Simulation summary

crystal	space group	case	method	remark	result
Co12NiPd3	P-6m2	-	r2SCAN	-	net spin moment 1.45 Bohr magnetons per atom
ordered Cd$_{0.6}$Zn$_{0.4}$Te$_{0.2}$Se$_{0.8}$	Cm, no. 8	-	Stillinger-Weber (force field)	-	shear modulus (VRH average) 27.27 GPa; Young's modulus (Voigt–Reuss–Hill average) 70.54 GPa; maximum phonon frequency at Γ (simulation cell) 314.0 cm⁻¹; formation energy referenced to the Cm phases of Cd$_{3}$Zn$_{2}$Se$_{5}$ and Cd$_{3}$Zn$_{2}$Te$_{5}$ 23.24 meV atom⁻¹; polycrystalline Poisson's ratio ν (Hill average) 0.293; v$_{L}$ (polycrystal) 4.052 km s⁻¹
Ga$_{5}$AlPSb$_{5}$	P1, no. 1	neutral aluminum-on-antimony antisite (site 2 of 5), 24-atom cell, from the pure elements	HSE06	doubtful: it includes the strain energy of another functional's geometry	E$_{form}$ 1.94 eV
ZrNbMn$_{2}$ (110) surface	P4/mmm, no. 123	8.7 Å film	PBEsol	-	E$_{vac}$ − E$_{F}$ 4.30 eV
ordered Hf$_{0.5}$Zr$_{0.5}$V$_{2}$	F$\bar{4}$3m, no. 216	tantalum incorporated on the hafnium sublattice, 1 in 4	HSE06	doubtful: the cells may differ in a second way, such as a distortion that only some of them made, so their differences needn't come from the stated change	energy of substitution -0.73 eV
CsNa$_{2}$Bi (10$\bar{1}$0) surface	P$\bar{3}$m1, no. 164	9.7 Å film	PBEsol	-	surface formation energy 0.29 J/m^2
ordered W$_{0.4}$Mo$_{0.6}$SSe	Cm, no. 8	neutral selenium-on-molybdenum antisite (next to 1 S and 5 Se), 30-atom cell	r2SCAN+D3(BJ)	-	average outward relaxation of the first-neighbor shell around the defect 0.106 Å; maximum host-atom displacement 0.195 Å
Co$_{5}$NiAg$_{2}$	Cm, no. 8	-	HSE06	doubtful: the cells may be in different spin or electronic states, so their differences needn't come from the stated change	N(E) within ~0.4 eV of E$_{F}$ 0.321 states/eV per atom; spin polarization around the Fermi energy -37.46 %; max. atomic spin moment m$_{s}$ 2.132 μB
CoAuIn$_{3}$ (11$\bar{2}$0) surface	P3m1, no. 156	4.5 Å film	HSE06	-	calculated band-gap energy 0.00 eV
PtCoO$_{2}$ delafossite	-	copper incorporated on the platinum sublattice, 1 in 7	r2SCAN	doubtful: the average over energy may be far from the value at the Fermi level itself, and can even change the other way	N(E) within ~0.4 eV of E$_{F}$ 0.143 states/eV per atom
ordered Ta$_{0.5}$Nb$_{0.5}$Zn$_{3}$	P4/mmm, no. 123	-	HSE06	-	N(E) within ~0.4 eV of E$_{F}$ 0.280 states/eV per atom
WPt$_{3}$ (001) surface	Pmmn, no. 59	9.7 Å film	AM05	-	N(E) within ~0.2 eV of E$_{F}$ 0.690 states/eV per atom